First-principles data

r2SCAN meta-GGA run on gallium(III) phosphide (GaP), H interstitial, μ_tot(q = +1) = 0 μB, μ_tot(q = 0) = 1 μB, q = +1 in a metastable atomic configuration (remark: one charge is never the lowest (negative U)) finished: offset ΔQ of the potential energy curve minima for charge states +1 and 0 = 3.25 amu^½ Å, ΔR_max between charge states +1 and 0 = 0.36 angstrom
HSE06 hybrid DFT run on P on Si's site near the interface of SiO2 on Si0.75Ge0.25(001) strained to Si, d = 1.1 Å from interface 1 into a-SiO₂, local coordination 4 × O (remark: one site in one model; one charge is only metastable; this method missed its lab check; includes rebonding) finished: total mass-weighted displacement, +1/-1 = 13.3 amu^½ Å
HSE06 hybrid DFT run on alpha-quartz silicon dioxide, complex of a Zr substitutional on Si and a S substitutional on O, N↑ − N↓ equivalent to 1 μB at q = +1 and 0 μB at q = 0 (remark: it has rearranged away from the named sites) finished: offset ΔQ of the potential energy curve minima for charge states +1 and 0 = 9.16 amu^½ Å, ΔR_max between charge states +1 and 0 = 0.79 angstrom
HISS run on monoclinic hafnia (P2₁/c), complex of a H interstitial and a Sn substitutional on Hf, N↑ − N↓ equivalent to 0 μB at q = +1 and 1 μB at q = 0 (remark: one charge is never the lowest (negative U)) finished: offset ΔQ of the potential energy curve minima for charge states +1 and 0 = 2.21 amu^½ Å, ΔR_max between charge states +1 and 0 = 0.19 angstrom
r2SCAN meta-GGA run on gallium antimonide (GaSb), vanadium substitutional on Ga, N↑ − N↓ equivalent to 2 μB at q = 0 and 3 μB at q = -1 (remark: one charge would lose its carrier to a band) finished: offset ΔQ of the potential energy curve minima for charge states 0 and -1 = 3.45 amu^½ Å, ΔR_max between charge states 0 and -1 = 0.19 angstrom
DD-r2SCAN run on β-gallium(III) oxide, complex of a vacancy on the O sublattice and a Ca substitutional on Ga, CN(O site) = 3 Ga at 1.91 Å on average, CN(Ga site) = 6 O at 2.00 Å on average, total moment 1 μ_B in the +2 charge state and 0 μ_B in the +1 charge state, using the metastable structure of the +2 charge state finished: offset ΔQ of the potential energy curve minima for charge states +2 and +1 = 3.12 amu^½ Å, ΔR_max between charge states +2 and +1 = 0.22 angstrom
DD-r2SCAN run on aluminum nitride (AlN), complex of a vacancy on the N sublattice and a Be substitutional on Al, N↑ − N↓ equivalent to 0 μB at q = +2 and 1 μB at q = +1 finished: offset ΔQ of the potential energy curve minima for charge states +2 and +1 = 2.96 amu^½ Å, ΔR_max between charge states +2 and +1 = 0.38 angstrom
HISS run on rutile titania, Tc substitutional on Ti, N↑ − N↓ equivalent to 3 μB at q = -2 and 4 μB at q = -3 (remark: depends on the cell's size) finished: offset ΔQ of the potential energy curve minima for charge states -2 and -3 = 1.30 amu^½ Å, ΔR_max between charge states -2 and -3 = 0.11 angstrom
HSE06 hybrid DFT run on wurtzite beryllia, F substitutional on O, N↑ − N↓ equivalent to 0 μB at q = +1 and 1 μB at q = 0 (remark: one charge is never the lowest (negative U)) finished: offset ΔQ of the potential energy curve minima for charge states +1 and 0 = 2.68 amu^½ Å, ΔR_max between charge states +1 and 0 = 0.52 angstrom
r2SCAN meta-GGA run on wurtzite ZnO (P63mc), Cr on Zn's site, net spin 2 μB at charge +2 and 3 μB at charge +1 finished: offset ΔQ of the potential energy curve minima for charge states +2 and +1 = 2.28 amu^½ Å, ΔR_max between charge states +2 and +1 = 0.19 angstrom
HSE06 hybrid DFT run on hexagonal La2O3 (P-3m1), C on La's site, net spin 0 μB at charge -1 and 1 μB at charge -2, in a metastable form at charge -1 (remark: it has rearranged away from the named sites; one charge is never the lowest (negative U); the same atoms are lower as another defect) finished: offset ΔQ of the potential energy curve minima for charge states -1 and -2 = 3.29 amu^½ Å, ΔR_max between charge states -1 and -2 = 0.28 angstrom
DD-r2SCAN run on beta-Si3N4 (P63/m), O on N's site next to a vacancy of N, on the N site with 3 Si neighbours at a mean 1.73 Å and the N site with 3 Si neighbours at a mean 1.74 Å, net spin 0 μB at charge 0 and 1 μB at charge -1, in a metastable form at charge -1 finished: offset ΔQ of the potential energy curve minima for charge states 0 and -1 = 1.92 amu^½ Å, ΔR_max between charge states 0 and -1 = 0.20 angstrom
HSE06 hybrid DFT run on H_i near the a-La₂O₃/a-SiO₂ interface, distance to interface 2 = 3.5 Å, in a-SiO₂, CN(O) = 1 at q = +1, CN(Si) = 1 at q = -1 (remark: one site in one model; one charge is only metastable; includes a wider rearrangement of the stack; this method missed its lab check; includes rebonding) finished: total mass-weighted displacement, +1/0 = 21.0 amu^½ Å
HSE06 hybrid DFT run on an As vacancy near the interface of HfO2 on GaAs(110), 7.1 Å into the GaAs from interface 1, the upper (110) face of GaAs against HfO2, at a site bonded to 4 Ga (remark: one site in one model; this method missed its lab check; includes rebonding) finished: total mass-weighted displacement, +1/-1 = 16.9 amu^½ Å
r2SCAN meta-GGA run on monoclinic zirconium dioxide (P2₁/c), Sb substitutional on Zr, N↑ − N↓ equivalent to 1 μB at q = 0 and 0 μB at q = -1 (remark: one charge is never the lowest (negative U)) finished: offset ΔQ of the potential energy curve minima for charge states 0 and -1 = 2.07 amu^½ Å, ΔR_max between charge states 0 and -1 = 0.19 angstrom
DD-r2SCAN run on wurtzite GaN (P63mc), Fe on Ga's site next to interstitial F, net spin 4 μB at charge 0 and 5 μB at charge -1 (remark: the same atoms are lower as another defect) finished: offset ΔQ of the potential energy curve minima for charge states 0 and -1 = 1.22 amu^½ Å, ΔR_max between charge states 0 and -1 = 0.13 angstrom
HISS run on c-boron nitride, Si substitutional on B, N↑ − N↓ equivalent to 1 μB at q = 0 and 0 μB at q = -1 (remark: one charge is never the lowest (negative U)) finished: offset ΔQ of the potential energy curve minima for charge states 0 and -1 = 2.47 amu^½ Å, ΔR_max between charge states 0 and -1 = 0.48 angstrom
r2SCAN meta-GGA run on 3C-silicon carbide, W substitutional on Si, N↑ − N↓ equivalent to 0 μB at q = +2 and 1 μB at q = +1 finished: offset ΔQ of the potential energy curve minima for charge states +2 and +1 = 0.56 amu^½ Å, ΔR_max between charge states +2 and +1 = 0.04 angstrom
HSE06+D3(BJ) run on three-Hf-backed O dangling-bond trap near the amorphous HfO₂/single-layer MoS₂ interface, at a depth of 2.0 Å in amorphous HfO₂ from interface 1 (remark: one site in one model; the glass itself may hold the carrier; the carrier is trapped on other atoms nearby; this method missed its lab check) finished: total mass-weighted displacement, 0/-1 = 4.3 amu^½ Å
DD-r2SCAN run on zinc-blende CdTe (F-43m), Ni on Cd's site, net spin 2 μB at charge 0 and 1 μB at charge -1 finished: offset ΔQ of the potential energy curve minima for charge states 0 and -1 = 3.56 amu^½ Å, ΔR_max between charge states 0 and -1 = 0.12 angstrom
HSE06 hybrid DFT run on indium(III) phosphide (InP), P on the In site, N↑ − N↓ equivalent to 0 μB at q = +2 and 1 μB at q = +1 finished: offset ΔQ of the potential energy curve minima for charge states +2 and +1 = 3.73 amu^½ Å, ΔR_max between charge states +2 and +1 = 0.28 angstrom
r2SCAN meta-GGA run on alpha-aluminum oxide, Be substitutional on Al, N↑ − N↓ equivalent to 1 μB at q = 0 and 0 μB at q = -1 finished: offset ΔQ of the potential energy curve minima for charge states 0 and -1 = 1.27 amu^½ Å, ΔR_max between charge states 0 and -1 = 0.13 angstrom
HSE06 hybrid DFT run on interstitial carbon near the 4H-SiC(0001)/Al₂O₃ interface, interface 2, 4H-SiC(0001̄) (C face) against a-Al₂O₃, site 4.0 Å into the Al₂O₃, nearest neighbours 1 Al + 2 O for charge +2 and 5 Al for charge -4 (remark: one site in one model; includes a wider rearrangement of the stack; not converged with the cell's size; this method missed its lab check; includes rebonding) finished: total mass-weighted displacement, +2/0 = 18.2 amu^½ Å
HSE06 hybrid DFT run on missing O atom near the interface of a Si₄O₅N₂ film on Si(001), d = 4.8 Å from interface 2 into a-Si₄O₅N₂, local coordination 2 × Si (remark: one site in one model; one charge is only metastable; the carrier is trapped on other atoms nearby; its rebonding leaves an atom further out short of a bond; this method missed its lab check; includes rebonding) finished: total mass-weighted displacement, +1/0 = 18.5 amu^½ Å